Computed values

With DFT (PBEsol), we obtain for CdIn2SiAs2P2 (Fmm2) a me* of 0.06 mₑ. With DFT (LDA), we obtain for Mg3Cd2HgS6 (P3m1) a me* of 0.14 mₑ. With DFT (PBEsol), we obtain for Rb2HgBr3Cl (Cm) a me* of 0.34 mₑ. With r2SCAN+D3(BJ)-ATM, we obtain for SrMgOTe (P63mc) a me* of 0.31 mₑ. With r2SCAN+D3(BJ)-ATM, we obtain for ZrS2Br2 (C2/m) (remark: doubtful) a me* of 1.88 mₑ. Calculations on Rb2LiIrBr6 (P-3m1) with DFT (PBEsol) yield a me* of 0.92 mₑ. Calculations on Cs2AgI (P4/mmm) with DFT (LDA) yield a me* of 0.31 mₑ. With DFT (PBEsol), we obtain for ordered SrSn2Te0.5S2.5 (C2) (remark: doubtful) a me* of 0.17 mₑ. Calculations on La2NSeF (C2/m) with DFT (PBEsol) yield a me* of 0.85 mₑ. With DFT (r2SCAN), we obtain for CaInAlCl4F2 (C2) (remark: doubtful) a me* of 1.45 mₑ. Calculations on ordered Mg0.5Zn0.5Se (R3m) with PBEsol+U yield a me* of 0.14 mₑ. With r2SCAN+rVV10, we obtain for Bi2ScAlO6 (R-3) a me* of 0.51 mₑ. With v2-sregTM, we obtain for ScPdP (F-43m) a me* of 0.72 mₑ. With DFT (LDA), we obtain for K2HgSiS2Se2 (C2) a me* of 0.21 mₑ. Calculations on Mg3Zn3S2Te4 (P1) with DFT (r2SCAN) yield a me* of 0.19 mₑ. Calculations on PbSi7C8 (R3m) with DFT (r2SCAN) yield a me* of 0.50 mₑ.